Simulation summary

We ran r²SCAN on a trigonal Co2Si3(01-12) slab (#164) (no spin) and found that its surface energy is 1.46 J/m2. When the (013) surface of Sr2Th4H13 (Pmm2) is calculated with r²SCAN, the surface energy is 0.83 J/m2. When a monoclinic Ca4Y2Mn3Al9(20-1) slab (#12) is calculated with r²SCAN, the surface energy is 1.19 J/m2. When the (-121) surface of Tl2Re3Cl18 (P1) is calculated with r2SCAN+rVV10, the surface energy is 0.15 J/m2. When an orthorhombic SnGeS3(001) slab (#62) is calculated with r2SCAN+rVV10, the surface energy is 0.18 J/m2. We ran r2SCAN+rVV10 on the (111) surface of BiSbCl8 (Pnma) and found that its surface energy is 0.17 J/m2. We ran r²SCAN on a monoclinic NiPd3Si4(011) slab (#11) (no spin) and found that its surface energy is 1.44 J/m2. When a monoclinic Ni4B3(11-2) slab (#15) (no spin) is calculated with r²SCAN, the surface energy is 2.11 J/m2. We ran r2SCAN+rVV10 on the (111) surface of Cs2FeVS4 (F222) (remark: perhaps lowered by a distortion) and found that its surface energy is 0.09 J/m2. When an orthorhombic V3B4(112) slab (#71) is calculated with r²SCAN, the surface energy is 3.05 J/m2. When the (011) surface of Na3AgCd2Bi2O (Immm) is calculated with r²SCAN, the surface energy is 0.41 J/m2. When a rhombohedral ordered TlSbTe0.25S1.75(01-12) slab (#160) is calculated with r2SCAN+rVV10, the surface energy is 0.26 J/m2. When an orthorhombic LaCo4Ru(131) slab (#65) is calculated with r²SCAN, the surface energy is 1.81 J/m2. When a hexagonal TiTa4C4As(0001) slab (#194) is calculated with r²SCAN, the surface energy is 1.20 J/m2. When the (100) surface of TaMoO4 (P-421m) is calculated with r2SCAN+U, the surface energy is 1.43 J/m2. We ran r2SCAN+rVV10 on the (001) surface of Ag2MgSnSe4 (I-42m) (remark: may be polar) and found that its surface energy is 1.02 J/m2. We ran r²SCAN on a tetragonal MnNbN(110) slab (#129) and found that its surface energy is 1.50 J/m2. We ran r2SCAN+rVV10 on a tetragonal CdGa2SnAs4(102) slab (#121) and found that its surface energy is 0.74 J/m2. We ran r²SCAN on a cubic ScAu2Zn(331) slab (#225) and found that its surface energy is 1.19 J/m2. When a monoclinic K12Ga5Ge7H41(110) slab (#6) is calculated with r²SCAN, the surface energy is 0.17 J/m2. When an orthorhombic RbPO3(001) slab (#19) is calculated with r²SCAN, the surface energy is 0.25 J/m2. We ran r²SCAN on a rhombohedral CsHgTeO3(0001) slab (#166) and found that its surface energy is 0.18 J/m2. We ran r²SCAN on the (100) surface of AlMoO4F (C2/c) and found that its surface energy is 0.53 J/m2. When a cubic Mn22IrB6(111) slab (#225) is calculated with r²SCAN, the surface energy is 1.95 J/m2.